First-principles data

With r2SCAN, we obtain for V2TiHfO8 [Cmmm] a cell length a of 6.427 Å, a b-axis length of 6.518 Å, a lattice parameter c of 6.087 Å, a ρ of 5.942 g/cm3, an average nearest-neighbour interatomic distance of 1.937 Å and a minimum nearest-neighbour distance of 1.898 Å.
Calculations on the (11-20) facet of Pd3Co5 [R3m] (3.9 Å slab) with PBEsol yield a surface energy γ of 2.27 J m-2.
With HSE06, we obtain for the (110) surface of Pd4AgO8 [C2/m] (15.6 Å film) a D(E) averaged from about 0.2 eV below to about 0.2 eV above E_F of 0.293 states/eV per atom.
Calculations on the (001) facet of Al6CuRh5 [Immm] (12.8 Å slab) with vdW-DF3-opt1 (remark: doubtful: it includes the strain energy of another functional's geometry) yield a surface energy γ of 1.79 J m-2.
Calculations on W3Ti2 [R-3m] with r2SCAN yield a calculated bandgap of 0.00 eV.
With vdW-DF3-opt1, we obtain for the (010) facet of Zn2MgO3 [Pmn21] (9.6 Å slab) (remark: doubtful: it includes the strain energy of another functional's geometry) a surface energy γ of 1.52 J m-2.
Calculations on the (0001) surface of Pt7Ag2 [P-31m] (6.9 Å film) with SCAN+rVV10 (remark: doubtful: it includes the strain energy of another functional's geometry) yield a surface energy γ of 1.78 J m-2.
With r2SCAN, we obtain for Au3Zr2Mg [P4/mmm] an E_f of -0.57 eV atom⁻¹.